- Li7Mn5O12 (space group P2/m), -1% biaxial strain in the (100) plane: OFR2 magnetic moment 0.50 Bohr magnetons per atom